{"compound": "P21/c Hf0.5Zr0.5O2 with 6.25% of the cations replaced by Sc, charge-balanced by O vacancies at 1.56% site concentration", "system": "Hf15Zr15Sc2O63 SQS supercell, one configuration, matched to the polar phase's (111) plane at -1% biaxial strain, own lowest-energy orientation", "method": "r²SCAN+rVV10", "remark": "the monoclinic phase is strongly distorted", "mean net Bader charge of Sc [e]": 2.12, "mean net Bader charge of Hf [e]": 2.72, "mean net Bader charge of Zr [e]": 2.69, "mean net Bader charge of O [e]": -1.36}
{"compound": "zinc-blende GaAs", "space_group": "F-43m", "system": "Ni on Ga's site, charge -1, 2 unpaired electrons, no free-carrier scattering, 1e20 defects/cm³", "method": "PBEsol (partly with r²SCAN force constants) + T-matrix and Boltzmann transport", "remark": "the same calculation in r2SCAN missed its lab check on dopants that give free carriers; the defect's scattering is probably a little low; leaves out scattering by the defect's spin or reorientation; from a small supercell, whose images affect the defect strongly; sensitive to a small gap between the defect's levels", "average inverse relaxation time for phonon-defect scattering at 0.5 THz [ns⁻¹]": 0.52, "average inverse relaxation time for phonon-defect scattering at 1 THz [ns⁻¹]": 46, "average inverse relaxation time for phonon-defect scattering at 1.5 THz [ns⁻¹]": 86, "average inverse relaxation time for phonon-defect scattering at 2 THz [ns⁻¹]": 40, "average inverse relaxation time for phonon-defect scattering at 3 THz [ns⁻¹]": 33, "average inverse relaxation time for phonon-defect scattering at 4 THz [ns⁻¹]": 4.6}